Computed values

Crystal & Symmetry & Case & measured & Functional & Result \\
\hline
stannite-type Cu$_{2}$HgGeTe$_{4}$ & - & compare: mixture & - & PBEsol & volume V from the PBE functional revised for solids (PBEsol) 27.97 Å^3/atom; formation energy calculated with the PBEsol functional -0.081 eV atom⁻¹ \\
KBiO2 & C2/c & - & - & an optimally tuned hybrid (PBE-based) & tuned fraction of short-range exact exchange 21.2 %; position variance ⟨r²⟩ − ⟨r⟩² of the tuning Wannier function 1.17 Å² \\
hR24-tungsten triboride & R$\bar{3}$m, No. 166 & - & - & r2SCAN+rVV10 & ΔH$_{f}$ -0.31 eV atom⁻¹ \\
Sr$_{4}$Hf$_{3}$TiO$_{12}$ (101) & Im$\bar{3}$m, No. 229 & - & - & r2SCAN+rVV10 & surface energy per unit area 1.49 J/m² \\
Au$_{32}$TeS$_{15}$ (221) & P$\bar{4}$3m, No. 215 & - & - & r2SCAN & surface energy per unit area 0.52 J/m² \\
Pb$_{3}$Te$_{4}$ & C2/m, No. 12 & spin polarisation off & - & r2SCAN+rVV10 & density 7.49 g/cm³; cohesive energy per atom 3.07 eV atom⁻¹; total density of states (TDOS) at E$_{F}$ 0.007 per eV per atom \\
Heusler Co$_{2}$NbGa & - & - & - & r2SCAN+rVV10 & B$_{0}$ 212 GPa \\
CTGS (CTGS) & - & - & density = 4.63 g/cm³ (langasite type, single crystal, 298 K) & r2SCAN & density 4.63 g/cm³; energy relative to the most stable decomposition products 4 meV/atom; cohesive energy per atom 6.03 eV atom⁻¹ \\